Nb2AuC in #166 | r²SCAN | quadrupole coupling size (Au) 397 MHz | highest NQR line (Au) 199 MHz | field gradient Vzz (C) -0.01 ×10²¹ V/m²